Q: What does r2SCAN+rVV10 give for NpSeI in Pmmn?
A: The magnetization M is 0.00 μB/atom.

Task: estimate the r2SCAN+rVV10 result for K$_2$AgRuBr$_6$ in R-3m, #166.
Answer: magnetization M 0.00 μB/atom

Task: estimate the r2SCAN+rVV10 result for NaTl$_2$NpTe$_4$ in P2/m, #10.
Answer: magnetization M 0.00 μB/atom

Task: estimate the r2SCAN+U+rVV10 result for TlCoScCl$_6$ in C2, #5.
Answer: magnetization M 0.00 μB/atom